Crystal, Space group, Method, Compression modulus [GPa]
Cs2K2AuBi, Pmn21, r²SCAN+rVV10, 12
Ba2H2B2O5(OH)2, "C2, #5", r²SCAN+rVV10, 65